Calculated properties

- Mn at the Σ3 (112)[1-10] symmetric tilt grain boundary in fcc Ir, substituting for Ir, 5.52 solute atoms per nm²: PBEsol Mn impurity moment 2.65 μ_B
- manganese substituting for Al at the Σ11 (113)[1-10] symmetric tilt grain boundary in L1₂ Al3Sc, solute coverage 0.9 atoms/nm²: PBEsol Mn impurity moment 3.18 μ_B
- manganese at the symmetric [-111] tilt boundary Σ7 (321) of fcc copper, Cu-site substitution, solute areal density 4.18 nm⁻²: LDA (remark: the solute changed the boundary's structure) Mn impurity moment 3.69 μ_B